First-principles data

Formula, Symmetry, Method, Result
MnNa3S6Y2, C2/m, r²SCAN shifted to the HSE06 gap, "n (E ∥ b, λ = 589 nm) 2.37; n (λ = 589 nm, E nearly ⊥ ab) 2.36; index of refraction at 4° to the a-axis for a wavelength of 589 nm 2.76"
CuF3Tl, I4/mcm, r²SCAN shifted to the HSE06 gap, ordinary refractive index at 589 nm 1.91; refractive index n_c at 589 nm 1.98
AlMgNO, Pca21, r²SCAN shifted to the HSE06 gap, "refractive index at 589 nm for light polarized along a 1.85; n (E ∥ b, λ = 589 nm) 1.84; refractive index n_c at 589 nm 1.88"
ordered TiRhSb0.5As0.5, Pm, r²SCAN shifted to the HSE06 gap, "index of refraction at 3° to the a-axis for a wavelength of 589 nm 4.88; n (E ∥ b, λ = 589 nm) 4.88; n (λ = 589 nm, E nearly ⊥ ab) 4.92"
Rb2TcOCl5, I4mm, r²SCAN+rVV10 shifted to the HSE06 gap, ordinary refractive index at 589 nm 1.90; refractive index n_c at 589 nm 2.00
Bi2Fr2O5, P1, r²SCAN shifted to the HSE06 gap, "n (λ = 589 nm, E nearly ⊥ ab) 1.94; index of refraction at 27° to the a-axis for a wavelength of 589 nm 2.06; RI at 589 nm (vibration direction 10° from b) 2.10"
KAgPtF6, P-31c, r²SCAN shifted to the HSE06 gap, ordinary refractive index at 589 nm 1.76; refractive index n_c at 589 nm 1.71
cupric bromide, C2/m, r²SCAN+rVV10 shifted to the HSE06 gap, "refractive index along c* at a wavelength of 589 nm 1.91; n (E ∥ b, λ = 589 nm) 3.27; refractive index at 589 nm for light polarized along a 3.61"
F7HoIr, P21, r²SCAN shifted to the HSE06 gap, "n(589 nm) nearly ⊥ bc 1.82; n (E ∥ b, λ = 589 nm) 1.85; refractive index at 6° from [001] at a wavelength of 589 nm 2.05"
calcium bismuthide, P-3m1, r²SCAN+rVV10 shifted to the HSE06 gap, ordinary refractive index at 589 nm 4.54; refractive index n_c at 589 nm 4.70
SrSO3, P21/m, r²SCAN shifted to the HSE06 gap, "refractive index at 19° from [001] at a wavelength of 589 nm 1.70; n (E ∥ b, λ = 589 nm) 1.79; index of refraction at 35° to the a-axis for a wavelength of 589 nm 1.80"
Cs4Zr6BBr17, P-421m, r²SCAN+rVV10 shifted to the HSE06 gap, ordinary refractive index at 589 nm 2.39; refractive index n_c at 589 nm 2.40
Cs2Ce(PO4)2, P-3m1, r²SCAN shifted to the HSE06 gap, ordinary refractive index at 589 nm 1.75; refractive index n_c at 589 nm 1.73
LiScO2, I41/amd, r²SCAN shifted to the HSE06 gap, ordinary refractive index at 589 nm 1.93; refractive index n_c at 589 nm 1.94
RbCeF5, C2/c, r²SCAN shifted to the HSE06 gap, "n(589 nm) nearly ⊥ bc 1.60; refractive index at 7° from [001] at a wavelength of 589 nm 1.63; n (E ∥ b, λ = 589 nm) 1.67"
MnSeO3, Pnma, r²SCAN+U shifted to the HSE06 gap, "refractive index at 589 nm for light polarized along a 1.93; n (E ∥ b, λ = 589 nm) 2.08; refractive index n_c at 589 nm 2.07"
Mg3SnTe4, I-42m, r²SCAN+rVV10 shifted to the HSE06 gap, ordinary refractive index at 589 nm 3.68; refractive index n_c at 589 nm 3.10
C4H5CuN2S3, P21/c, r²SCAN+rVV10 shifted to the HSE06 gap, "refractive index at 31° from [001] at a wavelength of 589 nm 1.89; n (E ∥ b, λ = 589 nm) 2.18; index of refraction at 16° to the a-axis for a wavelength of 589 nm 2.33"
Cs3BiU2S9, P-3m1, r²SCAN+rVV10 shifted to the HSE06 gap, ordinary refractive index at 589 nm 2.76; refractive index n_c at 589 nm 3.19
MgZrPd2Sb2, I-42d, r²SCAN shifted to the HSE06 gap, ordinary refractive index at 589 nm 4.52; refractive index n_c at 589 nm 4.35
Ac2MnNiO6, C2/m, r²SCAN+U shifted to the HSE06 gap, "n(589 nm) nearly ⊥ bc 2.51; n (E ∥ b, λ = 589 nm) 2.51; refractive index at 3° from [001] at a wavelength of 589 nm 2.52"
CsKNbSSe2, C2/m, r²SCAN+rVV10 shifted to the HSE06 gap, "n (E ∥ b, λ = 589 nm) 2.16; refractive index at 25° from [001] at a wavelength of 589 nm 2.38; index of refraction at 14° to the a-axis for a wavelength of 589 nm 2.42"
O4STe, Ima2, r²SCAN shifted to the HSE06 gap, "refractive index at 589 nm for light polarized along a 2.17; n (E ∥ b, λ = 589 nm) 2.10; refractive index n_c at 589 nm 1.92"
KFe2Al3Si2O10(OH)2, P1, r²SCAN+U shifted to the HSE06 gap, "n (λ = 589 nm, E nearly ⊥ ab) 1.65; RI at 589 nm (vibration direction 11° from b) 1.66; index of refraction at 20° to the a-axis for a wavelength of 589 nm 1.67"